Simulation summary

When thermal ScCl₃–SiH₃N(CH₃)₂ ALD of ScSi onto a ScSi(010) slab terminated by both Sc and Si (axes c < a < b) (doses: 10 Pa for 2 s then 100 Pa for 10 s, with 5 s purges) is calculated with a mean-field microkinetic model on rev-vdW-DF2 (worse than guessing on published processes) (remark: this model missed its lab check; the model has no silicide that is richer in Si; no growth of ScSi; that may be false, as this functional puts deposition too far uphill; growth may be false, as a reactant would probably just condense), the net GPC (Sc, 100 °C) is 0.00 atoms/nm², the net GPC (Sc, 200 °C) is 0.00 atoms/nm² and the net GPC (Sc, 300 °C) is 0.00 atoms/nm².